Calculated properties

According to r²SCAN with HSE06 band edges, manganese replacing hafnium (MnHf) in triclinic Hf3ZrO8 (space group P-1) (site multiplicity 2, Wyckoff letter i, coordinates 0.22, 0.21, 0.98) (remark: further charges may be stable) has a number of unpaired electrons in the +3 charge state of 0.00.
At the r²SCAN+U level, Ca3Ge3Mo2O12 (space group Ia-3d) (at 300 K) shows a frequency below which phonons contribute 50% of κL of 58 cm^-1 and a frequency below which phonons contribute 90% of κL of 155 cm^-1.
At the r2SCAN meta-GGA level, a neutral Sr vacancy in Sr2Mg12Zn7 (space group P-6) (site 1a at 0 0 0, Sr-rich) shows an energy of formation with atoms fixed at their unrelaxed positions of 2.97 eV.
At the r2SCAN meta-GGA level, the 193Ir Mössbauer resonance in monoclinic Mg4IrBi (space group C2/c) shows an Ir Mössbauer ΔEQ of -6.69 mm/s, an Ir-site Vzz of -43.4 ×10²¹ V/m² and an iridium electric field gradient (EFG) asymmetry parameter of 0.08.
At the r²SCAN+rVV10 shifted to the HSE06 gap level, C26H10F2N4S2 (space group P-1) shows an α_dir(589 nm) of 41 per μm.
According to r2SCAN meta-GGA, tetragonal YAsSe (space group P4/nmm) has a T_lum (film thickness 10 nm) of 58 %.
According to r2SCAN meta-GGA, LiPN2 (space group I-42d) has a refractive index for light polarized perpendicular to the c axis of 1.986 and a refractive index for light polarized along the c axis of 2.032.
According to r2SCAN meta-GGA, the 193Ir Mössbauer resonance in cubic La5Ir3Ga2 (space group I213) has an Ir Mössbauer ΔEQ of 6.72 mm/s, an Ir-site Vzz of 40.8 ×10²¹ V/m² and an iridium electric field gradient (EFG) asymmetry parameter of 0.64.
According to r2SCAN meta-GGA, monoclinic Ni4Ir2Pt3 (space group C2/m) has an Ir-site Vzz of 2.16 ×10²¹ V/m², an iridium electric field gradient (EFG) asymmetry parameter of 0.69, an abs(CQ) for Ir of 42.7 MHz and a highest zero-field quadrupole resonance frequency of the Ir nuclei of 23.0 MHz.
At the r2SCAN meta-GGA level, tetragonal Ag2BeGeS4 (space group I-4) shows a u_rms,∥c(S, 298 K) of 0.113 Å and a root-mean-square displacement of sulfur perpendicular to the c axis at 298 K of 0.101 Å.
According to r²SCAN+rVV10, tetragonal AgIn2PSe2 (space group I-4m2) has an Ag-projected mean phonon frequency of 74 cm^-1, an In-projected mean phonon frequency of 122 cm^-1, a P-projected mean phonon frequency of 291 cm^-1 and a Se-projected mean phonon frequency of 147 cm^-1.
According to r2SCAN meta-GGA, the 193Ir Mössbauer resonance in tetragonal La2IrPt3Al4 (space group P-4m2) has an Ir Mössbauer ΔEQ of 1.22 mm/s, an Ir-site Vzz of 7.92 ×10²¹ V/m² and an iridium electric field gradient (EFG) asymmetry parameter of 0.00.